Simulation summary

isotropic Eliashberg theory in PBEsol gives PaTaC2 (R-3m, no. 166) a superconducting transition temperature from isotropic Eliashberg theory of 0.0 K.
r2SCAN+rVV10 gives K2SnBi2 (Ibam) a total magnetic moment per atom of 0.00 μ_B/atom.
isotropic Eliashberg theory in PBEsol predicts that CoNiSi4 (P4/mmm) has a superconducting transition temperature from isotropic Eliashberg theory of 0.0 K.
r2SCAN+rVV10 gives RbBSe3 (P2_1/c, no. 14) a crystal density of 4.19 g cm⁻³, an energy relative to competing phases of -9 meV atom⁻¹ and a cohesive energy of 3.71 eV atom⁻¹.
vdW-DF3-opt2 gives SnTe (Pnma) a total magnetic moment per atom of 0.00 μ_B/atom.
optB86b-vdW gives Ta2PdS6 (C2/m, no. 12) a formation energy from the elements of -0.92 eV atom⁻¹.
HSE predicts that NaSrAs (P-62m, no. 189) has a calculated energy gap of 1.55 eV.
HSE predicts that K2UZrO6 (Fm-3m, no. 225) has a calculated energy gap of 3.87 eV.
r2SCAN, for the best-conducting or the mean polarisation predicts that ScGa3Al2 (P-3m1, no. 164) has a lowest plasmon energy ħω_p (highest-conductivity or averaged polarization) of 15.11 eV.
HSE predicts that CsAlS2 (C2/c, no. 15) has a calculated energy gap of 4.53 eV.
the Bethe-Salpeter equation (on r2SCAN's bands, from G0W0's gap) predicts that scheelite HfGeO4 (gap: G0W0) has a calculated first bright exciton energy (based on the G0W0 gap) of 6.43 eV.
GGA-PBEsol gives InSiHSe4 (P2) a mean atomic volume of 24.2 Å³/atom.
GGA-PBEsol gives Sr2Pt2Be (Immm, no. 71) an intrinsic resistivity at 300 K of 15.4 μΩ·cm.
HSE predicts that BaPbW2O8 (I-4, no. 82) has a calculated energy gap of 5.00 eV.
optB86b-vdW gives WTcSb (F-43m, no. 216) a total magnetic moment per atom of 0.00 μ_B/atom.
r²SCAN gives CdAl2SnP4 (I-42m, no. 121) a crystal density of 3.72 g cm⁻³ and a cohesive energy of 3.58 eV atom⁻¹.
GGA-PBE predicts that TcIrSn4 (P4/mmm, no. 123) has a crystal density of 9.45 g cm⁻³, an energy relative to competing phases of 164 meV atom⁻¹, a cohesive energy of 4.48 eV atom⁻¹ and a D(EF) of 0.92 per eV per atom.
r2SCAN+rVV10 gives VO2F·H2O (Cm, no. 8) a crystal density of 2.82 g cm⁻³, an energy relative to competing phases of 54 meV atom⁻¹ and a cohesive energy of 4.66 eV atom⁻¹.
r2SCAN+rVV10 gives SeO2 (Ama2, no. 40) a formation energy from the elements of -0.75 eV atom⁻¹. In the lab, SeO2 (P42/mbc) shows a formation enthalpy of -230 kJ/mol, or -0.795 eV/atom (298 K).
GGA-PBE gives CaAg2Sn2Te4 (R-3m, no. 166) a crystal density of 6.07 g cm⁻³, an energy relative to competing phases of 26 meV atom⁻¹ and a cohesive energy of 3.04 eV atom⁻¹.
r²SCAN gives V7Pt (Pm-3, no. 200) a crystal density of 8.46 g cm⁻³, a cohesive energy of 5.07 eV atom⁻¹ and a D(EF) of 1.18 per eV per atom.
a learned potential, harmonic, on a structure that the potential relaxed and DFT didn't predicts that Ca3MgGe3Si2O14 (P321, no. 150) has a MLIP-predicted lowest ω_opt(Γ) (< 0 if imaginary) of 78 cm⁻¹, an ω_max(Γ) (MLIP, no LO-TO splitting) of 1035 cm⁻¹, a minimum phonon frequency over cell-doubling q-points with a machine-learned interatomic potential (negative values denote imaginary frequencies) of 52 cm⁻¹, a largest imaginary phonon frequency from a machine-learning potential (given as negative, 0 if none) of 0 cm⁻¹, a MLIP maximum phonon frequency of 1093 cm⁻¹ and a first moment of the normalised phonon DOS from a machine-learned potential of 436 cm⁻¹.
a learned potential, at 300 K with vibrations, on a structure that the potential relaxed and DFT didn't gives Mo2P3 (P-6m2, no. 187) a volume at 300 K from a machine-learned potential including vibrational effects of 15.45 Å³/atom.
r²SCAN predicts that RaHfSeS2 (I4/mcm, no. 140) has an optical dielectric constant of 8.19.